Calculated properties

With PBE0-D3(BJ)//ωB97X-D3(BJ), we obtain for gaseous TeF5 (name: tellurium pentafluoride) (remark: this method's mean absolute error is over its lab check's limit) an electron affinity (adiabatic) of 5.14 eV.
With PBEsol, we obtain for Ge-doped monoclinic ZrO2 (P21/c) with 6.25% of cation sites doped and uncompensated O vacancies on 1.56% of O sites (fully relaxed, single Zr30Ge2O63 SQS) (remark: not checked against measurements) a mean static relative permittivity at constant strain of 20.5, a one third of the trace of the optical dielectric tensor of 5.34, a smallest principal component of the clamped static dielectric tensor of 17.4, an intermediate principal value of the clamped static dielectric tensor of 21.0 and a highest principal static relative permittivity at constant strain of 23.0.
Calculations on the Zr(0001)/w-Al0.67Sc0.33N(0001)/Zr(0001) junction in short circuit (film thickness 8 cation layers, ordered zigzag chains of the minor cation, hcp Zr constrained to the film's in-plane lattice, one domain) with TASK on r2SCAN+rVV10 geometries (remark: the same calculation in r2SCAN+rVV10 missed its lab check; an interface reacted; includes any change in the interface's bonding) yield an electron barrier with polarization pointing away from the electrode minus that with it pointing toward the electrode of -0.02 eV.
With r2SCAN, we obtain for Zn_{i} in wurtzite AlN [P6_3mc] a Bader charge on Zn for defect charge state q = +2 of 0.94 e and a Bader charge on Zn for defect charge state q = 0 of -0.30 e.
Calculations on an isolated pair of neutral Kr and Au atoms (lowest electronic state found, classical scattering by the repulsive part of the potential, by centre-of-mass energy) with scalar-relativistic CCSD(T) (remark: not checked against measurements) yield a momentum-transfer cross section at 100 eV of 5.11 Å², a momentum-transfer cross section at 300 eV of 3.33 Å², a momentum-transfer cross section at 1000 eV of 1.91 Å² and a momentum-transfer cross section at 3000 eV of 1.05 Å².
With r2SCAN-D4/SMD//B3LYP-D4 with 12 explicit outer waters, we obtain for the loss of H⁺ from [Co(H2O2)(O2)(H2O)4]⁺ to give [Co(HO2)(O2)(H2O)4] in water (ligand, in any protonation state: peroxide) (remark: the same calculation in ωB97M-V/SMD missed its lab check; the method's mean absolute error on like measurements is 2.6 log units; a ligand is largely a radical, so the oxidation state is only formal) a pK_a at 25 °C of 3.8.
Calculations on an O vacancy with added 2 H near the interface of amorphous Al2O3 on amorphous SiO2 (2.1 Å into the amorphous Al2O3 from interface 1) with r2SCAN (remark: one site in one model; an unsure charge correction; a lower structure may be missing; the passivant doesn't stay bonded at the defect; not checked against measurements) yield a passivation energy gain relative to 2 free H atoms (positive = bound), for the Fermi level at EV in a-Al2O3 of 6.88 eV.
With HSE06, we obtain for Zn_{Si} in β-Si3N4 [P6_3/m] (charge 0, spin 1, about Cs symmetry, nucleus: N with 2 Si at 1.74 to 1.75 Å and 1 Zn at 1.95 Å, with the most spin) a p-orbital spin population in the atom's PAW sphere of 0.492 electrons.